Simulation summary

La₃Ni₂Au₄ (C2/m, monoclinic) / r²SCAN / spectral reflectance R(λ) at 450 nm 53 % / spectral reflectance R(λ) at 550 nm 52 % / spectral reflectance R(λ) at 633 nm 53 % / spectral reflectance R(λ) at 650 nm 54 %